Relaxed structures from a DFT study of O on P's site at the In core of the perfect 60° dislocation in InP (F-43m)

They can include metastable forms and reference structures, such as a clean host or a free molecule. Learned potentials proposed many of the starting structures, and made any amorphous part.

The defect in the dipole's cell (In288OP287, charge +1), relaxed in r2SCAN:
576
Lattice="19.6787 -20.5315 -0.9592 23.5939 20.5315 0.4259 0 0 16.707" pbc="T T T"
P 23.94 -3.838 -0.065
In 19.052 -2.97 -0.068
In 26.349 -2.982 -0.065
P 16.711 -3.876 0.041
P 21.715 -7.247 0.125
P 29.09 -7.179 0.134
In 24.12 -6.4 0.09
P 31.579 -3.561 0.073
P 21.499 -17.529 0.218
In 23.962 -16.651 0.209
P 24.131 -14.083 0.228
In 26.579 -13.251 0.231
P 26.64 -10.662 0.192
In 21.778 -9.808 0.202
In 29.075 -9.798 0.216
In 16.905 -6.415 0.21
In 31.516 -6.225 0.188
P 11.417 -0.616 0.238
In 16.793 -16.67 0.279
P 16.942 -14.118 0.346
In 19.342 -13.233 0.268
P 19.377 -10.677 0.266
In 14.61 -9.848 0.404
P 14.546 -7.317 0.414
In 34.198 -2.92 0.405
P 12.224 -10.721 0.543
In 12.061 -3.068 0.459
In 9.828 -6.597 0.649
P 42.118 -0.46 0.595
In 37.488 0.437 0.622
P 35.021 -0.442 0.69
P 7.411 -7.309 0.775
P 9.802 -4.112 0.808
P 37.981 2.963 0.787
In 5.351 -2.922 0.938
In 35.828 7.292 0.899
In 33.273 4.09 0.977
P 33.377 6.583 1.013
P 6.029 -0.437 1.147
In 1.304 0.47 1.114
In 31.017 10.712 1.117
In 8.564 0.395 1.167
P 9.208 2.908 1.196
O 31.096 3.379 1.199
In 28.649 7.394 1.185
P 28.62 9.905 1.22
In 11.794 3.612 1.277
P 11.773 6.26 1.254
P 26.316 6.435 1.309
In 14.188 7.212 1.318
P 14.209 9.83 1.254
P 21.488 9.818 1.343
In 16.645 10.675 1.324
In 23.883 10.7 1.312
P 16.724 13.261 1.326
In 26.344 14.156 1.305
P 16.863 2.962 1.44
In 26.438 3.894 1.37
P 19.118 6.395 1.38
In 21.52 7.258 1.37
P 23.95 13.255 1.35
In 19.171 14.095 1.369
P 19.396 16.66 1.439
P 26.54 16.705 1.401
In 21.855 17.549 1.444
P 14.922 -0.547 1.464
P 24.113 2.964 1.469
In 19.27 3.83 1.468
In 17.264 0.411 1.626
P 22.168 -0.456 1.712
P 29.406 -0.275 1.657
In 24.53 0.431 1.697
In 31.44 1.2 1.763
P 20.285 -3.841 2.04
In 22.666 -2.982 1.997
P 27.719 -3.735 2.059
In 15.503 -2.994 2.11
In 30.163 -2.809 2.09
P 25.394 -7.213 2.189
In 20.49 -6.391 2.206
In 27.818 -6.336 2.202
In 20.341 -16.652 2.313
In 22.938 -13.219 2.316
P 22.996 -10.65 2.291
P 30.276 -10.718 2.316
In 25.42 -9.796 2.272
P 18.111 -7.265 2.299
P 32.73 -7.158 2.298
P 17.913 -17.563 2.359
P 20.518 -14.093 2.351
In 15.806 -13.215 2.441
In 18.19 -9.81 2.357
P 15.805 -10.681 2.48
In 13.366 -6.463 2.515
In 35.202 -6.389 2.454
P 13.222 -3.945 2.525
P 35.383 -3.807 2.511
In 11.058 -9.886 2.65
In 37.902 -2.994 2.572
P 11.018 -7.383 2.719
P 38.539 -0.482 2.719
In 41 0.438 2.693
In 34.049 0.766 2.718
In 6.284 -6.425 2.883
In 8.771 -3.162 2.925
In 36.915 3.965 2.86
P 6.369 -3.894 3.008
P 34.493 3.242 2.996
P 37.004 6.479 2.972
In 29.983 4.063 3.1
In 32.267 7.429 3.138
P 2.433 -0.424 3.199
In 4.906 0.471 3.231
P 29.897 6.556 3.222
P 32.221 9.926 3.193
P 9.519 -0.721 3.287
P 5.467 3.001 3.256
In 7.982 3.804 3.281
P 8.1 6.389 3.283
In 10.567 7.19 3.33
In 13.004 10.745 3.327
In 27.443 10.74 3.326
In 13.556 0.265 3.428
P 13.139 2.848 3.388
P 27.711 3.03 3.413
P 15.454 6.375 3.423
In 25.112 7.294 3.4
P 17.863 9.815 3.418
P 25.069 9.84 3.395
In 20.283 10.67 3.434
P 27.481 13.273 3.384
In 22.78 14.117 3.448
In 15.557 3.787 3.497
In 22.9 3.85 3.548
P 22.739 6.403 3.462
In 17.876 7.238 3.461
P 20.363 13.236 3.455
P 23.005 16.673 3.525
In 25.427 17.592 3.502
P 20.524 2.974 3.577
In 28.104 0.515 3.723
P 18.545 -0.45 3.756
P 25.785 -0.449 3.812
In 20.917 0.43 3.765
P 23.945 -3.832 4.109
In 19.054 -2.966 4.108
In 26.354 -2.971 4.113
P 16.713 -3.87 4.217
P 21.717 -7.244 4.3
P 29.091 -7.176 4.307
In 24.123 -6.395 4.264
P 31.572 -3.552 4.25
P 21.499 -17.529 4.395
In 16.769 -16.672 4.446
In 23.962 -16.65 4.385
P 24.131 -14.082 4.403
In 19.338 -13.233 4.443
In 26.579 -13.249 4.406
P 19.377 -10.676 4.44
P 26.641 -10.66 4.367
In 21.778 -9.806 4.377
In 29.076 -9.796 4.388
In 16.911 -6.407 4.387
In 31.516 -6.219 4.357
P 11.417 -0.618 4.416
P 16.937 -14.118 4.519
In 14.628 -9.83 4.583
P 14.553 -7.303 4.591
In 12.061 -3.07 4.636
In 34.176 -2.871 4.575
P 12.246 -10.693 4.723
In 9.828 -6.601 4.827
P 42.123 -0.462 4.771
P 34.873 -0.354 4.825
In 37.396 0.456 4.783
P 37.943 2.975 4.938
P 7.411 -7.314 4.953
P 9.801 -4.115 4.984
In 5.352 -2.923 5.116
In 35.862 7.327 5.084
P 31.117 3.146 5.186
In 33.446 4.094 5.159
P 33.443 6.595 5.197
P 6.029 -0.438 5.325
In 8.565 0.395 5.345
In 1.307 0.469 5.292
In 31.016 10.707 5.302
P 9.208 2.908 5.374
P 11.773 6.261 5.431
In 28.674 7.335 5.352
P 14.209 9.83 5.431
P 28.631 9.861 5.384
In 11.795 3.613 5.455
In 26.487 3.89 5.52
P 26.322 6.428 5.477
In 14.189 7.212 5.496
P 21.489 9.818 5.523
In 16.646 10.675 5.502
In 23.885 10.699 5.493
P 16.726 13.261 5.504
P 23.951 13.254 5.53
In 19.173 14.095 5.547
In 26.345 14.157 5.487
P 14.922 -0.547 5.641
P 16.864 2.962 5.618
P 24.144 2.97 5.631
In 19.27 3.83 5.649
P 19.121 6.395 5.559
In 21.523 7.257 5.55
P 19.396 16.659 5.616
P 26.54 16.705 5.581
In 21.856 17.548 5.621
In 17.264 0.411 5.803
P 22.171 -0.454 5.885
P 29.318 -0.427 5.853
In 24.533 0.434 5.866
P 20.287 -3.84 6.215
P 27.679 -3.801 6.237
In 22.669 -2.981 6.172
In 15.502 -2.994 6.287
In 30.118 -2.904 6.283
In 31.4 0.847 6.254
In 25.409 -9.814 6.449
P 25.373 -7.239 6.365
In 20.492 -6.391 6.382
In 27.795 -6.381 6.381
P 17.899 -17.561 6.527
In 20.329 -16.654 6.484
P 20.511 -14.096 6.526
In 22.932 -13.227 6.492
P 22.987 -10.66 6.468
P 30.275 -10.716 6.49
In 18.193 -9.811 6.534
P 18.113 -7.265 6.475
P 32.729 -7.152 6.47
In 15.807 -13.22 6.622
In 35.198 -6.373 6.621
P 15.809 -10.684 6.658
In 13.365 -6.463 6.694
P 13.221 -3.945 6.703
P 35.379 -3.786 6.667
In 37.899 -2.983 6.743
In 11.054 -9.889 6.828
P 11.017 -7.385 6.897
P 38.512 -0.465 6.859
In 40.98 0.441 6.851
In 34.032 0.708 7.034
In 6.285 -6.43 7.061
In 8.772 -3.165 7.101
In 36.941 3.939 7.065
P 6.37 -3.898 7.185
P 34.545 3.184 7.217
P 37.012 6.462 7.153
In 29.931 4.037 7.329
In 32.264 7.398 7.303
P 2.432 -0.425 7.378
In 4.904 0.471 7.408
P 5.464 3.002 7.433
P 29.885 6.544 7.426
P 32.222 9.904 7.369
P 9.52 -0.723 7.463
In 7.98 3.804 7.457
P 8.098 6.39 7.459
In 10.565 7.192 7.506
In 13.003 10.75 7.502
In 27.457 10.716 7.493
In 13.556 0.266 7.605
P 13.142 2.849 7.566
P 27.662 3.005 7.619
P 15.457 6.375 7.601
P 22.749 6.398 7.637
In 17.879 7.238 7.64
In 25.125 7.283 7.579
P 17.865 9.816 7.597
P 25.077 9.83 7.57
In 20.285 10.67 7.614
P 20.364 13.237 7.634
P 27.487 13.254 7.556
In 22.78 14.116 7.627
In 15.562 3.788 7.677
In 22.921 3.844 7.717
P 23.003 16.674 7.704
In 25.427 17.591 7.682
P 20.539 2.974 7.751
P 18.547 -0.449 7.932
In 20.92 0.429 7.94
In 28.064 0.485 7.905
P 25.752 -0.477 7.99
P 23.932 -3.846 8.287
In 19.055 -2.966 8.283
In 26.341 -2.994 8.29
In 24.115 -6.407 8.443
P 16.714 -3.87 8.393
P 31.572 -3.571 8.433
P 26.637 -10.667 8.545
P 21.71 -7.251 8.478
P 29.088 -7.189 8.486
In 31.514 -6.23 8.538
P 21.485 -17.527 8.571
In 16.791 -16.671 8.636
In 23.952 -16.653 8.561
P 24.126 -14.085 8.58
In 26.575 -13.255 8.583
In 19.34 -13.234 8.623
P 19.376 -10.678 8.619
In 21.776 -9.811 8.556
In 29.074 -9.805 8.567
In 16.911 -6.407 8.563
P 11.417 -0.618 8.593
P 16.942 -14.118 8.7
In 14.627 -9.832 8.758
P 14.554 -7.305 8.768
In 12.061 -3.07 8.814
In 34.192 -2.894 8.758
P 12.247 -10.697 8.898
P 42.102 -0.452 8.938
In 9.827 -6.601 9.004
In 37.458 0.445 8.979
P 7.412 -7.321 9.13
P 34.99 -0.414 9.057
P 37.982 2.966 9.141
P 9.802 -4.115 9.162
In 5.352 -2.924 9.291
In 33.434 4.087 9.329
In 35.862 7.323 9.256
P 33.444 6.589 9.373
P 6.031 -0.439 9.499
In 8.566 0.394 9.52
In 1.292 0.472 9.463
P 9.208 2.908 9.549
P 31.078 3.207 9.456
In 28.676 7.339 9.54
In 31.02 10.698 9.474
In 11.794 3.613 9.63
P 11.773 6.261 9.606
P 14.208 9.832 9.605
P 28.631 9.863 9.571
In 26.472 3.878 9.716
P 19.128 6.393 9.736
P 26.326 6.419 9.662
In 14.188 7.214 9.67
In 21.532 7.251 9.727
P 21.495 9.813 9.699
In 16.643 10.682 9.675
In 23.893 10.691 9.669
P 23.954 13.248 9.705
P 16.721 13.271 9.674
In 19.168 14.103 9.721
In 26.351 14.142 9.66
P 14.924 -0.546 9.818
P 16.876 2.965 9.796
P 24.132 2.962 9.823
In 19.289 3.828 9.829
P 19.39 16.669 9.789
P 26.543 16.694 9.755
In 21.85 17.555 9.796
P 29.316 -0.432 10.024
In 17.266 0.412 9.979
In 24.524 0.425 10.047
P 22.162 -0.461 10.065
In 22.662 -2.987 10.349
In 31.411 0.851 10.317
P 20.282 -3.844 10.393
P 27.675 -3.808 10.414
P 25.37 -7.244 10.543
In 15.504 -2.993 10.464
In 30.113 -2.907 10.455
P 22.985 -10.663 10.646
In 25.407 -9.819 10.626
In 20.487 -6.395 10.56
In 27.793 -6.387 10.558
P 17.899 -17.561 10.725
In 20.329 -16.655 10.671
P 20.51 -14.098 10.707
In 22.931 -13.229 10.671
P 30.275 -10.722 10.668
In 18.189 -9.814 10.712
P 18.109 -7.268 10.652
P 32.728 -7.163 10.65
In 15.803 -13.224 10.799
P 15.806 -10.688 10.835
In 35.198 -6.386 10.804
In 13.366 -6.464 10.87
P 13.223 -3.945 10.88
P 35.381 -3.803 10.858
In 37.899 -2.988 10.926
In 11.054 -9.891 11.002
In 40.994 0.44 11.044
P 11.018 -7.387 11.073
P 38.535 -0.475 11.068
In 6.283 -6.428 11.234
In 34.015 0.684 11.179
In 36.931 3.931 11.243
In 8.771 -3.164 11.279
P 37.008 6.456 11.329
P 6.369 -3.896 11.361
P 34.536 3.164 11.39
P 2.429 -0.424 11.544
In 32.267 7.392 11.477
P 32.224 9.9 11.546
P 9.52 -0.722 11.641
In 4.903 0.471 11.58
P 5.464 3 11.605
In 7.98 3.802 11.632
In 29.932 4.045 11.61
P 8.098 6.387 11.635
P 29.884 6.551 11.627
P 13.141 2.849 11.74
In 10.565 7.188 11.682
In 13.002 10.743 11.679
In 27.46 10.709 11.68
P 27.488 13.25 11.738
In 13.557 0.266 11.781
P 27.664 3.005 11.822
In 15.56 3.788 11.849
P 15.455 6.376 11.775
P 22.754 6.395 11.821
In 17.878 7.239 11.811
In 25.132 7.277 11.76
P 17.863 9.817 11.767
P 25.079 9.825 11.752
In 20.283 10.671 11.783
P 20.362 13.238 11.804
In 22.779 14.118 11.797
P 20.554 2.977 11.94
In 22.943 3.843 11.918
P 23.003 16.675 11.874
In 25.427 17.592 11.85
P 18.546 -0.449 12.11
In 20.918 0.43 12.119
In 28.074 0.486 12.075
P 25.759 -0.477 12.166
P 23.93 -3.847 12.464
In 19.054 -2.966 12.462
In 26.339 -2.996 12.465
In 24.113 -6.409 12.619
P 16.713 -3.871 12.571
P 31.569 -3.578 12.606
P 21.5 -17.53 12.747
In 23.962 -16.653 12.738
P 26.638 -10.668 12.722
In 21.772 -9.814 12.733
In 29.074 -9.807 12.744
P 21.708 -7.253 12.655
P 29.087 -7.192 12.663
In 16.91 -6.409 12.741
In 31.514 -6.236 12.715
In 16.764 -16.674 12.825
P 24.129 -14.086 12.757
In 26.578 -13.255 12.76
In 19.334 -13.237 12.802
P 19.371 -10.681 12.797
P 11.418 -0.617 12.769
P 16.933 -14.122 12.881
In 14.626 -9.835 12.934
P 14.553 -7.307 12.945
In 34.183 -2.899 12.939
In 12.062 -3.07 12.989
P 12.245 -10.7 13.074
P 42.127 -0.462 13.118
In 9.828 -6.601 13.179
P 34.951 -0.406 13.238
In 37.436 0.448 13.162
P 7.41 -7.314 13.304
P 9.802 -4.115 13.338
P 37.94 2.971 13.343
In 35.856 7.319 13.428
In 5.35 -2.922 13.467
In 33.442 4.068 13.5
P 33.442 6.575 13.549
In 1.309 0.468 13.64
In 31.015 10.708 13.641
P 6.027 -0.437 13.675
In 8.562 0.395 13.697
P 9.206 2.908 13.725
In 28.683 7.322 13.74
P 31.089 3.199 13.75
In 11.794 3.612 13.806
P 11.771 6.26 13.784
In 14.188 7.212 13.847
P 14.208 9.83 13.784
P 28.636 9.852 13.763
In 23.885 10.698 13.839
In 26.345 14.156 13.83
In 26.542 3.882 13.943
P 19.121 6.396 13.909
P 26.332 6.418 13.853
In 21.524 7.257 13.898
P 21.488 9.818 13.872
In 16.644 10.674 13.852
P 16.725 13.259 13.853
P 23.95 13.254 13.878
In 19.172 14.095 13.897
P 26.539 16.704 13.929
P 14.923 -0.547 13.995
P 16.866 2.963 13.969
P 24.184 2.975 14.027
In 19.273 3.83 13.998
P 19.397 16.659 13.965
In 21.857 17.548 13.972
P 22.167 -0.455 14.241
P 29.304 -0.447 14.198
In 17.265 0.411 14.156
In 24.529 0.431 14.218
In 22.666 -2.983 14.527
P 20.285 -3.842 14.571
P 27.673 -3.809 14.59
In 15.503 -2.994 14.641
In 30.113 -2.917 14.628
In 31.39 0.824 14.559
P 25.37 -7.243 14.72
In 20.488 -6.394 14.738
In 27.792 -6.387 14.733
In 20.341 -16.655 14.841
In 22.934 -13.228 14.846
P 22.986 -10.662 14.822
P 30.275 -10.718 14.848
In 25.408 -9.817 14.803
P 18.109 -7.27 14.83
P 32.729 -7.159 14.83
P 17.915 -17.565 14.889
P 20.515 -14.098 14.882
In 18.185 -9.817 14.89
In 15.792 -13.231 14.98
P 15.799 -10.693 15.013
In 13.366 -6.463 15.047
In 35.202 -6.392 14.979
P 35.39 -3.81 15.028
P 13.222 -3.944 15.057
In 37.908 -2.995 15.099
In 11.058 -9.885 15.176
P 38.553 -0.484 15.226
In 41.009 0.436 15.212
P 11.018 -7.382 15.25
In 6.284 -6.425 15.41
In 34.019 0.66 15.391
P 6.369 -3.893 15.537
In 8.772 -3.162 15.454
In 36.878 3.928 15.454
P 36.99 6.45 15.508
P 34.455 3.157 15.617
In 32.26 7.431 15.629
P 2.432 -0.424 15.729
P 32.222 9.927 15.717
P 9.519 -0.72 15.817
In 4.905 0.471 15.761
P 5.467 3.001 15.785
In 7.982 3.803 15.81
P 8.099 6.389 15.814
P 29.903 6.539 15.845
In 27.445 10.738 15.842
P 13.139 2.849 15.917
In 10.566 7.19 15.861
In 25.114 7.291 15.931
P 17.863 9.816 15.947
P 25.07 9.838 15.923
In 13.003 10.745 15.858
P 27.482 13.272 15.908
In 13.557 0.266 15.957
In 15.557 3.788 16.026
In 30.058 4.036 15.974
P 15.454 6.375 15.952
P 22.741 6.401 15.992
In 17.876 7.238 15.988
In 20.282 10.671 15.962
P 20.362 13.237 15.984
In 22.779 14.117 15.976
In 25.426 17.592 16.03
P 20.529 2.973 16.105
P 27.766 3.019 16.072
In 22.906 3.847 16.072
P 23.003 16.674 16.054
P 18.546 -0.452 16.288
P 25.756 -0.466 16.342
In 20.918 0.428 16.296
In 28.069 0.481 16.257
